Computed values

| Formula | Symmetry | Case | Method | Remark | Substitution energy [eV] |
|---|---|---|---|---|---|
| Al2AsBP2 | P3m1, No. 156 | As-site Sb (Sb_As) (next to 4 Al), 1 out of 8 | DFT (LDA) | doubtful: it includes the strain energy of another functional's geometry | 1.6 |